We ran DFT-r2SCAN on Ca₂S₄Sn (P2₁/m, monoclinic) and found that its r2SCAN electronic dielectric constant is 7.50.

When Mg₂N₃Nb (P4₂/mnm, tetragonal) is calculated with DFT-r2SCAN, the r2SCAN electronic dielectric constant is 4.29.

We ran DFT-r2SCAN on BrO₆Si₃ (C2/m, monoclinic) and found that its r2SCAN electronic dielectric constant is 2.15.

We ran DFT-r2SCAN on H₅In₂O₁₀Tl₃ (Pm, monoclinic) and found that its r2SCAN electronic dielectric constant is 4.89.

We ran DFT-r2SCAN on 2H-tungsten disulfide and found that its r2SCAN electronic dielectric constant is 10.65. As measured, WS2 (3R, R3m) has an electronic permittivity of 19 (in the basal plane, 298 K, derived from reflectance at 0.83 um).

When BaSrYTaO6 (P21) is calculated with DFT-r2SCAN, the r2SCAN electronic dielectric constant is 4.16.

When hexagonal yttrium phosphate is calculated with DFT-r2SCAN, the r2SCAN electronic dielectric constant is 2.77.

When Ag₂Hg₅Te₈Tl₄ (P-1, triclinic) is calculated with DFT-r2SCAN, the r2SCAN electronic dielectric constant is 14.37.

We ran DFT-r2SCAN on CaO₄RbV (P2₁/m, monoclinic) and found that its r2SCAN electronic dielectric constant is 2.80.

When Cd₃HgTe₅Tl₂ (Pm, monoclinic) is calculated with DFT-r2SCAN, the r2SCAN electronic dielectric constant is 10.56.

When chalcopyrite copper aluminum disulfide is calculated with DFT-r2SCAN, the r2SCAN electronic dielectric constant is 6.00.

We ran DFT-r2SCAN on dicalcium hexaborate (P4bm, tetragonal) and found that its r2SCAN electronic dielectric constant is 2.98.